Calculated properties

DFT-HSE06 run on Ba2Zn2As2O (I4/mmm) finished: theoretical band gap = 0.00 eV
DFT-HSE06 run on ordered V3Te0.5Se0.5 (P3), at p = 12 GPa finished: theoretical band gap = 0.00 eV
rVV10 run on C18H4Cl4As4S4 (P-1), +1.5% uniaxial deformation along [001] finished: theoretical band gap = 0.72 eV
HSE06+D3(BJ) run on ScIn3Se4Te2 (Cm), using the ScSb3Se4Te2 cell parameters finished: theoretical band gap = 0.62 eV
DFT (LDA) run on BaCu4As2 (R-3m), -0.8% biaxial strain in the (0001) plane finished: theoretical band gap = 0.00 eV
TM run on Li3UO4 (I4/mmm) finished: theoretical band gap = 0.82 eV
DFT (LDA) run on CdSnS (P3m1) finished: theoretical band gap = 0.00 eV
DFT-HSE06 run on TiMo2Al2 (P4/mbm), biaxially strained by -2.4% in the (110) plane finished: theoretical band gap = 0.00 eV
SCAN run on Zr2IrRu3 (R-3m), biaxially strained by -0.75% in the (0001) plane finished: theoretical band gap = 0.00 eV
DFT-PBEsol run on Ca2Ta2O7 (Fd-3m), -0.5% uniaxial strain along [110] finished: theoretical band gap = 2.35 eV
DFT-HSE06 run on Cu7Sn (Fm-3m) finished: theoretical band gap = 0.00 eV
DFT-HSE06 run on lanthanum bismuthide (P4/mmm) finished: theoretical band gap = 0.00 eV [observed: LaBi (NaCl type, Fm-3m): band gap 0 eV (a metal, no gap)]